DFT results

Q: What does HSE06 with spin-orbit coupling where it matters, averaged at 300 K, over all directions give for monoclinic silver antimony sulfide (C2/c)?
A: The avg. mh* at the HSE06 level is 1.17 m_e.

Q: What does r2SCAN+rVV10 give for Zr2Se (Pnnm)?
A: The magnetic moment per atom is 0.00 μB/atom.

Q: What does r2SCAN give for calcium thiogallate (CaGa2S4) (Cccm) (remark: without LO-TO splitting)?
A: The maximum zone-center phonon frequency (no LO-TO splitting) is 414 cm-1.

Task: estimate the HSE06 result for SnHgCu2TeS3 (Cm).
Answer: calculated band gap 0.63 eV

Q: What does PBEsol give for the (001) surface of La2InN (Cmcm)?
A: The work function is 2.72 eV.

Task: estimate the G0W0@r2SCAN result for BiCa3I3 (Pm-3m).
Answer: G0W0 Fermi surface complexity factor for holes 1.7, minimum directional hole effective mass (G₀W₀) 0.40 m_e, hole mass mh at the G_0W_0 level (max. over directions) 0.40 m_e, assured hole complexity factor (G0W0) 1.7 and assured valence-band density of states effective mass in the G0W0 approximation 0.58 m_e

Task: estimate the r2SCAN result for W4Ti (C2/m).
Answer: formation enthalpy -0.06 eV atom⁻¹

Q: What does r2SCAN, with independent particles give for Pu6UO12 (R-3)?
A: The k (film, λ = 248 nm) is 0.59 and the film n at 248 nm is 2.47.